DFT results

We ran r2SCAN meta-GGA on palmierite-type strontium orthovanadate(01-15) (outermost layer O, subsurface 2 O) and found that its out-of-plane displacement of outer oxygen atoms (positive away from the slab centre) is 0.03 Å.